{"compound": "ZrHfO4", "space_group": "P-3m1", "method": "r2SCAN+rVV10", "computed minimum vertical band gap [eV]": 4.989}